Calculated properties

We ran ωB97X-D3(BJ) on gaseous IrCp(cod)⁺ (doublet, cation of: (1,5-cyclooctadiene)(cyclopentadienyl)iridium) and found that its energy of zero-point vibrations is 7.380 eV.